Formula & Space group & System & expt. & Method & Remark & Result \\
\hline
Al$_8$Ga$_8$Co$_7$Hf$_6$ & Fm$\bar{3}$m, #225 & - & - & PBE & - & V/N 14.9 Å3/atom \\
barium calcium chromium oxide BaCaCr2O6 & P4/mmm, No. 123 & - & - & r2SCAN & not the ground state; doubtful: it includes the strain energy of another functional's geometry & E$_f$ -2.59 eV per atom \\
Sn$_4$GeS$_3$Te$_2$ & R3m, #160 & - & - & HSE06 & doubtful: the gap is so narrow that the bands may be crossed or inverted & calculated direct gap E$_g$,dir 0.275 eV \\
ordered Ga$_{0.5}$Al$_{0.5}$P & P$\bar{4}$m2, #115 & +2% biaxial strain in (001), no Poisson relaxation & - & PBE & - & static dielectric constant κ 12.1 \\
Sn2SSe & R-3m & - & - & PET-MAD-S 1.6 (machine-learned potential) & - & arithmetic mean of the Voigt and Reuss shear moduli 26.82 GPa; E$_{VRH}$ 68.73 GPa; elastic constant C$_{11}$ 86.97 GPa; elastic constant C$_{12}$ 29.90 GPa; elastic constant C$_{13}$ 40.93 GPa; elastic constant C$_{33}$ 73.59 GPa \\
TaMoS2Se2 & P3m1 & - & - & LDA & - & N(E$_F$) 0.502 states/eV per atom \\
MnFeCoNi & P3m1 & on the lattice of MnFePdNi & unstrained MnFeCoNi (fcc, Fm-3m): saturation moment per atom 0.19 μB (as-cast, not at 0 K) & PBEsol & doubtful & magnetic moment per atom 0.55 Bohr magnetons per atom \\
3R-CaSi$_2$ & - & R$\bar{3}$m configuration 1 prior to optimization & - & PBEsol+D3(BJ) & - & DOS within ~0.2 eV of E$_F$ 0.253 states/eV per atom; average electron speed at the Fermi level 4.058 10⁵ m/s \\